Task: estimate the r2SCAN result for CaTcN2 (space group I-42d).
Answer: largest atomic moment 0.29 μB, magnetisation 0.00 T, size of the spin polarisation at Fermi level 0.00 % and lead of parallel spins over the best other order -5 meV per magnetic atom